DFT results

amorphous In-Ga-O with In:Ga = 1:1, O atom (neighbours Ga at 1.84 Å (which has 4 O), In at 2.08 Å (5 O), In at 2.10 Å (5 O)), defect-free, quenched sample 3, 1 eV broadening, energy scale calibrated to ZnO's measured peak / LAK with a full core hole on r2SCAN geometries (remark: such values missed their lab check; a learned potential made the glass) / leading-edge position of the O K-edge XAS at σ_abs = 0.25 Mb 531.85 eV / normalized first moment of the O K-edge XAS spectrum over 528–548 eV 538.73 eV / 1st peak energy in O K-XANES (of 4 peaks) 533.1 eV / position of the 2nd of 4 oxygen K-edge absorption peaks 536.8 eV / energy of the 3rd of 4 absorption maxima at the oxygen K edge 538.8 eV / position of the 4th of 4 absorption peaks at the O K edge 546.4 eV
a-InGaZnO4, O atom (neighbours Ga at 1.80 Å (which has 4 O), Zn at 1.90 Å (4 O), Zn at 1.95 Å (4 O)), defect-free, quenched sample 2, 1 eV broadening, energy scale calibrated to ZnO's measured peak / LAK with a full core hole on r2SCAN geometries (remark: such values missed their lab check; a learned potential made the glass) / leading-edge position of the O K-edge XAS at σ_abs = 0.25 Mb 532.18 eV / normalized first moment of the O K-edge XAS spectrum over 528–548 eV 538.34 eV / position of the only O K-edge absorption peak 535.4 eV
amorphous In-Zn-O with In:Zn = 1:1, O atom (of a hydroxyl; neighbours In at 2.15 Å (which has 6 O), In at 2.24 Å (5 O), In at 2.36 Å (6 O); H at 1.065 Å; 1.06 Å from the defect) at interstitial H (charge +1; as a hydroxyl; nearest metals In at 2.6 Å, In at 2.6 Å, In at 2.7 Å, In at 2.8 Å and In at 2.8 Å), 1 eV broadening, energy scale calibrated to ZnO's measured peak / r2SCAN with half a core hole (remark: such values missed their lab check; a learned potential made the glass; includes a lasting rearrangement of the glass) / leading-edge position of the O K-edge XAS at σ_abs = 0.25 Mb 532.26 eV / normalized first moment of the O K-edge XAS spectrum over 528–548 eV 539.77 eV / 1st peak energy in O K-XANES (of 3 peaks) 534.0 eV / position of the 2nd of 3 oxygen K-edge absorption peaks 538.3 eV / energy of the 3rd of 3 absorption maxima at the oxygen K edge 541.9 eV